DFT results

Crystal; Space group; Method; Remark; Result
KTlPbI4; Cm; BLYP; doubtful; mh* (harmonic average over directions) 0.899 m_e
tetragonal CaTiNbIr₂; No. 119; r2SCAN-L; -; computed bandgap energy 0.0 eV